Computed values

* Ag₅HgSn₂ (Pm), As-for-Sn substitution (As_Sn) (site 1 of 2), 1 of 8 replaced: DFT (PBEsol) energy of substitution 0.53 eV
* K₄HgP₂ (R3̄m), Ba-for-K substitution (Ba_K) (10-fold site), 1 of 16 replaced: PBE+D3 (remark: doubtful) energy of substitution -0.45 eV
* Pb₄SnSe₅ (C2/m), Au-for-Pb substitution (Au_Pb) (site 1 of 2), 1 of 12 replaced: MACE-MPA-0 (machine-learned potential) energy of substitution 1.50 eV
* ordered In₀.₅Ga₀.₂₅Al₀.₂₅N (P3m1), Sn-for-Al substitution (Sn_Al), 1 of 4 replaced: PBE+D3(BJ) (remark: doubtful: it includes the strain energy of another functional's geometry) energy of substitution 2.98 eV
* InTe (I4/mcm), Se-for-Te substitution (Se_Te), +1% biaxial strain in the (001) plane, 1/16 doping: DFT (PBE) (remark: doubtful: it includes the strain energy of another functional's geometry) energy of substitution -0.36 eV
* AuSb2 (Pa-3), Pt substituting for Au, 1 in 8: DFT (PBEsol) (remark: doubtful: it includes the strain energy of another functional's geometry) energy of substitution -1.10 eV
* ordered Si₀.₅Ge₀.₅ (R3̄m), O-for-Ge substitution (O_Ge), 1 of 14 replaced: MACE-MPA-0 (machine-learned potential) energy of substitution -1.15 eV
* rock-salt SnSb (Fm-3m), Ga substituting for Sb, 1 in 16: revPBE (remark: doubtful: it includes the strain energy of another functional's geometry) energy of substitution 0.38 eV
* ordered Mg₀.₅Zn₀.₅O (Cm), Mn-for-Zn substitution (Mn_Zn) (site 2 of 3), 1 of 6 replaced: r2SCAN meta-GGA (remark: doubtful: it includes the strain energy of another functional's geometry) energy of substitution -0.43 eV
* TaN (P-62m), C substituting for N, 1 in 18: DFT (PBEsol) energy of substitution 1.60 eV
* HfWCN (P3m1), Nb-for-Hf substitution (Nb_Hf), 1 of 9 replaced: SCAN (remark: doubtful: it includes the strain energy of another functional's geometry) energy of substitution 0.31 eV
* NiCu₂ (Fm3̄m), Mn-for-Ni substitution (Mn_Ni), 1 of 8 replaced: r2SCAN meta-GGA energy of substitution -0.06 eV
* NbSnS₄ (P3̄m1), In-for-Sn substitution (In_Sn), 1 of 4 replaced: DFT-LDA (remark: doubtful: it includes the strain energy of another functional's geometry) energy of substitution 0.27 eV
* wurtzite BeTe (P63mc), Bi substituting for Te, 1 in 18: PET-OMAD-S (machine-learned potential) energy of substitution 2.17 eV
* ordered Hf₀.₅Ti₀.₅SnS₄ (P1), Sb-for-Sn substitution (Sb_Sn) (site 2 of 2), 1 of 4 replaced: PBE+D3(BJ) energy of substitution 0.34 eV
* LaCuOSe (P4/nmm), Pb-for-La substitution (Pb_La), 1 of 8 replaced: DFT (PBEsol) energy of substitution 5.62 eV
* HfMoAs4 (Cm), Sb substituting for As (next to 3 As, 2 Hf and 3 Mo), 1 in 24: DFT-LDA (remark: doubtful: it includes the strain energy of another functional's geometry) energy of substitution 0.50 eV
* HfZr3O8 (I-42m), F substituting for O (next to 1 Hf and 1 Zr), 1 in 16: SevenNet-0 (machine-learned potential) energy of substitution 0.16 eV
* In₂AlAsSb₂ (Cm), Hg-for-Al substitution (Hg_Al), 1 of 5 replaced: DFT-LDA energy of substitution 0.91 eV
* ordered Ga₁.₅Al₀.₅O₃ (Cm), Sn-for-Ga substitution (Sn_Ga) (site 3 of 3), 1 of 9 replaced: PBE+D3(BJ) (remark: doubtful: it includes the strain energy of another functional's geometry) energy of substitution 3.04 eV
* LaAl₂Ge₂ (P3̄m1), Si-for-Ge substitution (Si_Ge), 1 of 12 replaced: DFT (PBEsol) (remark: doubtful: it includes the strain energy of another functional's geometry) energy of substitution 0.17 eV
* β-Ti3Au (Pm-3n), Cu substituting for Au, 1 in 8: DFT-LDA (remark: doubtful: it includes the strain energy of another functional's geometry) energy of substitution 1.46 eV
* LiHS (Ama2), Zn-for-Li substitution (Zn_Li), 1 of 16 replaced: PET-OMat-S (machine-learned potential) energy of substitution 1.69 eV
* NaLiSbNbO₆ (R3), Mo-for-Sb substitution (Mo_Sb), 1 of 4 replaced: DFT (PBEsol) (remark: doubtful: it includes the strain energy of another functional's geometry) energy of substitution -1.50 eV
* Sc8P3I3 (P-1), Te substituting for I (site 1 of 2), 1 in 6: MACE-MPA-0 (machine-learned potential) energy of substitution -0.81 eV
* ordered InSe₀.₇₅S₀.₂₅ (P3m1), Br-for-S substitution (Br_S), 1 of 4 replaced: DFT-LDA (remark: doubtful: it includes the strain energy of another functional's geometry) energy of substitution 0.50 eV
* In₅AlN₆ (P3m1), S-for-N substitution (S_N) (site 4 of 6), 1 of 24 replaced: DFT (PBE) (remark: doubtful) energy of substitution 0.04 eV
* Mo₃Ir (Pm3̄n), Au-for-Ir substitution (Au_Ir), 1 of 8 replaced: MACE-MPA-0 (machine-learned potential) energy of substitution 1.29 eV
* Al4PAs3 (Amm2), Hg substituting for Al (next to 2 As and 2 P), 1 in 32: r2SCAN meta-GGA energy of substitution 2.43 eV
* SiO₂ (P1), B-for-Si substitution (B_Si) (site 2 of 4), 1 of 8 replaced: DFT (PBE) (remark: doubtful: it includes the strain energy of another functional's geometry) energy of substitution 3.37 eV
* ordered InTe₀.₅Se₀.₂₅S₀.₂₅ (P3m1), Sb-for-S substitution (Sb_S), 1 of 4 replaced: PET-OMat-S+D3(BJ) (machine-learned potential) energy of substitution 1.45 eV
* SnCuO₂ (P4mm), Sb-for-Cu substitution (Sb_Cu), 1 of 8 replaced: r2SCAN meta-GGA (remark: doubtful: it includes the strain energy of another functional's geometry) energy of substitution -1.97 eV